First-principles data

When Fe7Co [Fm-3m] is calculated with HSE12s, the calculated band-gap energy is 0.0 eV.
We ran LDA on monoclinic AgAu7CuSn2 [Cm, no. 8] and found that its calculated band-gap energy is 0.0 eV.